compound	symmetry	system	theory	remark	top zone-centre optical mode [cm^-1]
Na$_2$RbH$_3$	No. 71	uniaxial ε_[001] = +1.5%, ε$_⊥$ = 0	HSE	without LO-TO splitting	856
In3GaAlN5	R3m	+3% biaxial strain in the (10-10) plane, other dimensions held	PET-OMat-S (machine-learned potential)	without LO-TO splitting	678
OsAsSe	No. 14	-	PET-MAD-S 1.6 (machine-learned potential)	without LO-TO splitting	298
Ba2LiAuAs2	P-6m2	+2% biaxial strain in the (10-10) plane, other dimensions held	r²SCAN	without LO-TO splitting	332
Sr$_2$La$_2$S$_3$OCl$_2$	No. 6	-	r²SCAN	without LO-TO splitting	411
ordered Mg$_{0.5}$Hg$_{0.5}$SnAs$_{1.5}$P$_{0.5}$	No. 1	biaxial ε$_∥$ = +2.25%, (001) plane	GGA-PBEsol	without LO-TO splitting	328
RbVCl6	F-43m	-	r²SCAN	without LO-TO splitting	346
BiScO$_3$	No. 9	biaxial ε$_∥$ = +3%, (001) plane	PET-OMAD-S (machine-learned potential)	without LO-TO splitting	628
Sn$_2$Cd$_3$Te$_5$	No. 12	-	GGA-PBEsol	without LO-TO splitting	122
Cu$_2$AuLa$_3$	No. 123	-	GGA-PBEsol	without LO-TO splitting	111
AgBa$_2$P	No. 160	-	GGA-PBEsol	without LO-TO splitting	201
SrCu2O2	I41/amd	+1.6% uniaxial strain along [110], other dimensions held	GGA-PBEsol	without LO-TO splitting	602
IrCaN	No. 131	-	GGA-PBEsol	without LO-TO splitting	865
InGa6P7	R3m	+1% biaxial strain in the (0001) plane	GGA-PBEsol	without LO-TO splitting	381
Ge$_3$Si$_{11}$	No. 160	-	HSE	without LO-TO splitting	512
ZrZnCu$_2$Se$_4$	No. 121	-	GGA-PBEsol	without LO-TO splitting	262
ZnSrMgN$_2$	No. 107	-	GGA-PBEsol	without LO-TO splitting	729
InAl$_4$P$_3$Se$_3$	No. 25	-	MACE-MPA-0 (machine-learned potential)	without LO-TO splitting	429
Au3Sn	Pmmn	-	HSE	without LO-TO splitting	135
δ-SnAu	-	uniaxial strain ∥ [0001]: +1%	PET-MAD-S 1.6 (machine-learned potential)	without LO-TO splitting	153
Ag2GeTeO6	R3	on the lattice of Ag2SiTeO6	MACE-MPA-0 (machine-learned potential)	without LO-TO splitting	652
V$_2$W$_3$C$_5$	No. 187	-	SevenNet-0 (machine-learned potential)	without LO-TO splitting	708
PbSn$_2$GeSe$_8$	No. 10	-	rVV10	without LO-TO splitting	182
Ag$_3$AsSe$_4$	No. 215	biaxial ε$_∥$ = -0.8%, (111) plane	HSE	without LO-TO splitting	267
Co$_5$AlTa$_2$	No. 21	uniaxial strain ∥ [100]: -1.2%	r²SCAN	without LO-TO splitting	383
Sc4In2AlN7	R3m	-	PET-MAD-S 1.6+D3(BJ) (machine-learned potential)	without LO-TO splitting	702
WC-type niobium mononitride	No. 187	+3% [11-20]/[1-100] shear strain	r²SCAN	without LO-TO splitting	534
HfRuIrSi2	I-4m2	-	MACE-MPA-0 (machine-learned potential)	without LO-TO splitting	513
ordered HgTeSe$_{1.5}$S$_{0.5}$	No. 8	biaxial ε$_∥$ = -1.5%, (001) plane	PET-OMat-S+D3(BJ) (machine-learned potential)	without LO-TO splitting	277
titanium orthosilicate	No. 30	-	GGA-PBEsol	without LO-TO splitting	853
La$_2$SbSe	No. 123	-	DFT-LDA	without LO-TO splitting	178
CuLa$_3$N$_3$	No. 123	-	PET-OMat-S (machine-learned potential)	without LO-TO splitting	552